DFT results

H at the coincidence interface of Rh(111) with Ti-terminated TiN(111) (most stable site, one solute atom per 1.00 nm², matched at 16:13 surface cells, rotated by 13.9°, TiN strained by -0.4% and -0.4%) was studied in r²SCAN (remark: an idealized interface, with no sites tried inside the TiN), where its solute-to-nearest-Rh distance for the H solute equals 1.92 Å, its solute-to-nearest-Ti distance for the H solute equals 2.12 Å, its H solute charge from Bader analysis equals -0.39 e and its hydrogen solute atomic volume from Voronoi analysis equals 8.8 Å3.